Computed values

Task: estimate the r2SCAN with HSE06 band edges result for Ru on the Al site (Ru_Al) in Al7BN8 [Cm] (an ordered alloy, on the 4b site with 4 N neighbours at a mean 1.90 Å, in the growth that favours it most, with chemical potentials relative to the elements of 0 eV for Ru and -2.23 eV for Al) (remark: the host itself is unstable; the chemical potentials are unsure; an unsure finite-size correction; not checked against measurements).
Answer: defect formation energy ΔHD,q (q = +4, EF = EV) -0.63 eV, defect formation energy ΔHD,q (q = +3, EF = EV) -0.95 eV, defect formation energy ΔHD,q (q = -3, EF = EV) 15.69 eV, defect formation energy ΔHD,q (q = -4, EF = EV) 20.84 eV and defect formation energy ΔHD,q (q = -5, EF = EV) 26.49 eV

Q: What does r2SCAN+rVV10 with HSE06 band edges give for Ca on the Ga site (Ca_Ga) in zincblende gallium antimonide [F-43m] (in the growth that favours it most, with chemical potentials relative to the elements of -2.2 eV for Ca and -0.42 eV for Ga) (remark: an unsure finite-size correction; not checked against measurements)?
A: The defect formation energy ΔHD,q (q = -1, EF = EV) is 2.38 eV and the formation energy with the Fermi level at midgap is 1.94 eV.